Q: What does rVV10 give for 1T-titanium diselenide?
A: The density of states within about 0.2 eV of the Fermi energy is 0.335 states/eV per atom and the mean Fermi velocity ⟨v_F⟩ is 3.326 10⁵ m/s.

Q: What does HSE06 give for ZnIrNbMg [F4̄3m]?
A: The wavenumber of the lowest-lying optical phonon at the Brillouin zone centre (negative if imaginary) is 113.3 cm-1.

Task: estimate the PET-OMAD-S (machine-learned potential) result for Ga2AlAsS3 [Cm].
Answer: compression modulus 37 GPa

Task: estimate the RPA@r2SCAN result for PbCoNb [F4̄3m].
Answer: enthalpy of formation -0.02 eV atom⁻¹

Q: What does vdW-DF-cx give for AgZn2AlS4 [I-42m]?
A: The average electron effective mass is 0.19 mₑ.

Task: estimate the PBEsol result for Os₂Ca₂Ge₂C [C2/m] (+2.4% shear, axes [010] and [001]).
Answer: density of states within about 0.2 eV of the Fermi energy 0.346 states/eV per atom, energy relative to the unstrained structure 1.794 meV per atom and shear stress 1.348 GPa

Task: estimate the r²SCAN result for Au₂Pd₃Hf [Cmmm] (remark: without LO-TO splitting).
Answer: top zone-centre optical mode 172 cm-1

Q: What does r2SCAN+rVV10 give for Ni2P [Fm-3m]?
A: The enthalpy of formation is -0.52 eV atom⁻¹.
In experiments on Ni2P (P-62m), the formation enthalpy is -44 kcal/mol (298 K).